cubic BaF2 in Fm-3m, Pb substituting for Ba, 1 in 8; DFT (LDA) (remark: doubtful: it includes the strain energy of another functional's geometry); substitution energy: 4.89 eV